Calculated properties

Within r2SCAN, SrLaCuSi3 (Fmmm) is found to have a bulk modulus of 79 GPa.
Within r2SCAN, orthorhombic MoCrIr2 (Pmm2, orthorhombic) is found to have a bulk modulus of 281 GPa.
Within r2SCAN, hexagonal Sc3RuGa2Al3 (P-62m, hexagonal) is found to have a bulk modulus of 106 GPa.
Within r2SCAN, BaCu4P2 (R-3m) is found to have a bulk modulus of 94 GPa.
Na2B2S5 (Pnma) was studied in r2SCAN, where its bulk modulus equals 16 GPa.
Cs3ZnBr5 (I4/mcm) was studied in r2SCAN+rVV10, where its bulk modulus equals 14 GPa.
orthorhombic Ca4Cu4Si3 (Cmcm, orthorhombic) was studied in r2SCAN, where its bulk modulus equals 67 GPa.
kasolite (PbUSiO6·H2O) was studied in r2SCAN, where its bulk modulus equals 69 GPa.